DFT results

According to r²SCAN+rVV10, RbGeVTe3 in P21/m has a Curie temperature TC of 147 K, a mean-field transition temperature TMF of 911 K, a Curie–Weiss temperature of 911 K and a spin-wave bandwidth of 397 meV.
According to r²SCAN+rVV10 shifted to the HSE06 gap, C16H12CdN10O6 in No. 2 has an index of refraction at 589 nm for light polarized 13° from the c-axis of 1.53, a refractive index at 589 nm in a direction 29° from the b axis of 1.92 and a refractive index at 589 nm for light polarized at 22° to a of 2.36.